Simulation summary

| Crystal | Symmetry | Case | Method | Remark | Result |
|---|---|---|---|---|---|
| CaBi$_{2}$SnO$_{6}$ | #146 | +1% uniaxial strain along [11-20] | DFT-r2SCAN | without LO-TO splitting | highest optical phonon frequency at Γ 626 cm⁻¹ |
| ordered PdIn$_{0.5}$Al$_{0.5}$ | #123 | - | DFT-PBEsol | - | density of electronic states g(E) within roughly 0.2 eV on either side of the Fermi level 0.335 states/eV per atom; G$_{H}$ 45.79 GPa; Hill-averaged Young's modulus 124.5 GPa; elastic stiffness constant C$_{11}$ 189.4 GPa; elastic stiffness constant C$_{12}$ 132.6 GPa; elastic stiffness constant C$_{13}$ 125.0 GPa |
| CaLaAuZn | #216 | - | DFT-PBEsol | - | lowest zone-center optical phonon frequency (negative if imaginary) 62.46 cm⁻¹; λ 0.448; 300 K electron mean free path 5.660 nm |
| SrZnC2O6 | R-3 | - | r2SCAN+D3(BJ) | - | lowest zone-center optical phonon frequency (negative if imaginary) 73.81 cm⁻¹; ⟨ε$_{∞}$⟩ 2.854; n$_{avg}$ (long-wavelength limit, mean over directions) 1.689; birefringence (n$_{e}$ − n$_{o}$) -0.194 |
| YNiCuZn | #160 | - | DFT-PBEsol | - | enthalpy of formation -0.31 eV per atom |
| MgSnBr$_{6}$ | #148 | -3% biaxial strain in the (0001) plane | GW (G0W0@HSE06) | - | calculated E$_{gap}$ 3.22 eV |
| Ir$_{2}$CoNi | #119 | - | DFT-r2SCAN | doubtful: a missing or small moment may come from starting with too little spin, or none | cell length a 3.621 Å; cell length c 7.490 Å; volumetric mass density 16.98 g cm⁻³; mean nearest-neighbor separation 2.561 Å |
| ordered WSe$_{1.5}$Te$_{0.5}$ | #156 | -3% biaxial strain in the (0001) plane | optB88-vdW | - | strain energy 26.94 meV per atom; average in-plane stress (σ$_{xx}$ + σ$_{yy}$)/2 (tensile > 0) -6.623 GPa |
| Ba$_{3}$TiSn$_{2}$O$_{9}$ | #164 | - | DFT-PBEsol | - | static relative permittivity 31.6 |
| BaAlGaSe$_{4}$ | #40 | -1.5% uniaxial strain along [001] | DFT-PBEsol | - | static relative permittivity 9.5 |
| Mg$_{2}$YFe$_{2}$ | #139 | - | DFT-HSE06 | doubtful | enthalpy of formation 0.22 eV per atom |
| InGeGaTe$_{3}$ | #42 | - | BEEF-vdW | - | calculated E$_{gap}$ 0.00 eV |
| Mg$_{4}$AgCu | #97 | - | DFT-PBEsol | - | intrinsic resistivity at 300 K 4.7 micro-ohm cm |
| CoPt$_{8}$ | #139 | at 10 GPa | DFT-r2SCAN | - | ΔV/V -3.464 % |
| Ta$_{4}$Cu$_{3}$ | #191 | - | DFT-r2SCAN | - | mean atomic volume 15.1 Å³/atom |
| MgRuIrSn | #216 | - | PET-OMat-S (machine-learned potential) | - | polycrystalline longitudinal sound velocity 5.044 km s⁻¹; aggregate shear-wave velocity V$_{S}$ 2.796 km s⁻¹; Debye temperature from elastic constants 368.5 K |